Simulation summary

the aqueous conversion of [NbO(C2H6O7P2)(OH)(H2O)2] (distorted octahedral, singlet, ligand bound by 2 phosphoryl O, protonated at alcohol O and phosphoryl O ×2) to [Nb(C2H6O7P2)(OH)3(H2O)] (octahedral, singlet, ligand bound by 2 phosphoryl O, protonated at alcohol O and phosphoryl O ×2) (balanced by liquid water; ligand, in any protonation state: 1-hydroxyethane-1,1-diphosphonate) was studied in r2SCAN-D4/SMD//B3LYP-D4 with no outer waters (remark: not checked against measurements), where its ΔG⦵ at 25 °C equals 3.8 kJ/mol.
Within PBE0-D3(BJ)/SMD//B3LYP-D4 with no outer waters, the aqueous conversion of [Mg(C2O4)(H2O)4] (octahedral, singlet, ligand bound by 2 carboxyl O) to [Mg(C2O4)(H2O)5] (octahedral, singlet, ligand bound by 1 carboxyl O) (balanced by liquid water; ligand, in any protonation state: oxalate) (remark: not checked against measurements) is found to have a ΔG⦵ at 25 °C of 29.3 kJ/mol.
Within PBE0-D3(BJ)/SMD//B3LYP-D4 with no outer waters, the aqueous conversion of [Ru(C4H4O6)(H2O)4]⁺ (octahedral, doublet, ligand bound by 1 alcohol O and 1 carboxyl O, protonated at alcohol O and carboxyl O) to [Ru(C4H5O6)(OH)(H2O)4]⁺ (octahedral, doublet, ligand bound by 1 carboxyl O, protonated at alcohol O ×2 and carboxyl O) (balanced by liquid water; ligand, in any protonation state: L-tartrate) (remark: not checked against measurements) is found to have a ΔG⦵ at 25 °C of 17.1 kJ/mol.
Within PBE0-D3(BJ)/SMD//B3LYP-D4 with no outer waters, the aqueous conversion of [Si(C2H3O2)(OH)3] (tetrahedral, singlet, ligand bound by 1 carboxyl O) to [Si(C2H3O2)(OH)3(H2O)] (trigonal bipyramidal, singlet, ligand bound by 1 carboxyl O) (balanced by liquid water; ligand, in any protonation state: acetate) (remark: not checked against measurements) is found to have a ΔG⦵ at 25 °C of 37.3 kJ/mol.
Within PBE0-D3(BJ)/SMD//B3LYP-D4 with no outer waters, the aqueous conversion of [Ce(C3H3O4)(H2O)7]²⁺ (capped square antiprismatic, doublet, ligand bound by 2 carboxyl O, protonated at carboxyl O) to [Ce(C3H3O4)(H2O)7]²⁺ (square antiprismatic, doublet, ligand bound by 1 carboxyl O, protonated at carboxyl O) (ligand, in any protonation state: malonate) (remark: not checked against measurements) is found to have a ΔG⦵ at 25 °C of -1.5 kJ/mol.
the aqueous conversion of [Zn(CN)(H2O)5]⁺ (octahedral, singlet, ligand bound by 1 C) to [Zn(CN)(H2O)4]⁺ (trigonal bipyramidal, singlet, ligand bound by 1 C) (balanced by liquid water; ligand, in any protonation state: cyanide) was studied in ωB97M-V/SMD//B3LYP-D4 with 12 explicit outer waters and a learned potential's vibrations (remark: not checked against measurements; unsure by about 10 kJ/mol), where its ΔG⦵ at 25 °C equals 2.0 kJ/mol.
the aqueous conversion of [Cu(C6H5O7)(H2O)]²⁻ (roughly tetrahedral, singlet, ligand bound by 1 alcohol OH and 2 carboxyl O, protonated at coordinated alcohol O) to [Cu(C6H5O7)(H2O)2]²⁻ (tetrahedral, singlet, ligand bound by 1 alcohol OH and 1 carboxyl O, protonated at coordinated alcohol O) (balanced by liquid water; ligand, in any protonation state: citrate) was studied in PBE0-D3(BJ)/SMD//B3LYP-D4 with no outer waters (remark: not checked against measurements), where its ΔG⦵ at 25 °C equals 7.6 kJ/mol.
Within ωB97M-V/SMD//B3LYP-D4 with no outer waters, the aqueous conversion of [Ca(C4H4O6)(H2O)5] (dodecahedral, singlet, ligand bound by 2 alcohol OH and 1 carboxyl O, protonated at coordinated alcohol O ×2) to [Ca(C4H4O6)(H2O)5] (capped trigonal prismatic, singlet, ligand bound by 2 carboxyl O, protonated at alcohol O ×2) (ligand, in any protonation state: L-tartrate) (remark: not checked against measurements) is found to have a ΔG⦵ at 25 °C of -1.0 kJ/mol.